At the transition-state theory on r2SCAN+rVV10 level, the reaction Mn(iPr-amd)2 → Mn(iPr-amd)* + iPr-amd* (Mn(iPr-amd)2 = bis(N,N'-diisopropylacetamidinato)manganese) at a full inhibitor layer of aniline (bound by aniline → C6H6N* + ½ H2; 4.5 per nm²), less one molecule per cell, on clean (100)-oriented TiN surface (at a gas pressure of 10 Pa, in a 1.78 nm² simulation cell) (remark: not checked against measurements; a surface atom is drawn up, over an unknown barrier; from a constrained structure, not a true saddle; the top may be a constrained point on the way into the layer; with estimated vibrations) shows a log10 of the first-order pre-exponential factor for reaction of the adsorbed species in s⁻¹ at 250 °C of 12.1 and a log10 of the rate constant from the adsorbed state in s⁻¹ at 250 °C of -31.8.